Computed values

hexagonal GaNi<sub>2</sub> [P6<sub>3</sub>/mmc] | DFT (PBE) | average volume per atom 11.9 Å³/atom
Ti4C3N [Pm-3m] | RPBE | average volume per atom 10.2 Å³/atom
tetragonal Ga<sub>2</sub>LaO<sub>6</sub>Y [I-42m] | MACE-MPA-0 (machine-learned potential) | formation energy per atom -2.79 eV/atom
orthorhombic O<sub>4</sub>TiW [Cmmm], +1% biaxial strain parallel to (010) | revPBE | density of states at the Fermi level 0.675 states/eV per atom | average in-plane stress (σ<sub>xx</sub> + σ<sub>yy</sub>)/2 (tensile > 0) 5.356 GPa
trigonal AlGaPSb [P3m1], at the lattice parameters of GaAlAsSb | DFT (PBEsol) | average nearest-neighbor distance 2.493 Å | P-site bond length averaged over the 4 nearest neighbours 2.490 Å
cubic Cs<sub>2</sub>F<sub>6</sub>Pd [Fm-3m], at the lattice parameters of Rb<sub>2</sub>PdF<sub>6</sub> | DFT-LDA | electron band mass 1.87 m₀
baddeleyite titanium(IV) oxide | DFT (PBEsol) | lattice parameter along the a axis 4.780 Å | b 4.861 Å | c 5.002 Å | theoretical density 4.635 g cm⁻³ | average nearest-neighbor distance 1.909 Å | conventional unit-cell parameter β 100.1 °; vs expt.: density = 4.72 g/cm³ (akaogiite)
tetragonal SrC2 [I4/mmm] | DFT (PBE) | calculated smallest valence-to-conduction band gap at the same k-point 2.479 eV
rhombohedral InN<sub>4</sub>Sc<sub>2</sub>Y [R3m] | PET-MAD-S 1.6 (machine-learned potential) | compression modulus 176 GPa
orthorhombic CrSi<sub>4</sub>W [Cmmm] | r2SCAN meta-GGA | density of states N(E) averaged over approximately E<sub>F</sub> ± 0.2 eV 0.075 states/eV per atom
cubic Ca<sub>6</sub>GeN<sub>2</sub>Si [Fm-3m] | MACE-MPA-0 (machine-learned potential) | polycrystalline longitudinal sound velocity 5.867 km/s | transverse acoustic velocity v<sub>T</sub> in polycrystalline form 3.490 km/s | Debye temperature from elastic constants 398.8 K
orthorhombic Si<sub>4</sub>Ta<sub>3</sub>Zr [Pmm2] | PET-OMAD-S (machine-learned potential) | average volume per atom 16.2 Å³/atom
tetragonal CdHgTe<sub>2</sub> [P-4m2], pressure: 3 GPa | HSE06 hybrid DFT | calculated smallest valence-to-conduction band gap at the same k-point 0.809 eV
Sn2ZnO3 [C2/m], +3% biaxial strain in the (001) plane | HSE06@PBE | calculated smallest valence-to-conduction band gap at the same k-point 2.470 eV
tetragonal BiGa<sub>3</sub>Hg<sub>3</sub>Li [P4mm], at the lattice parameters of LiTl<sub>3</sub>Ga<sub>3</sub>Bi | DFT (PBEsol) | density of states N(E) averaged over approximately E<sub>F</sub> ± 0.2 eV 0.475 states/eV per atom
tetragonal F<sub>6</sub>NbZr [I4/mmm] | MACE-MPA-0 (machine-learned potential) | compression modulus 77 GPa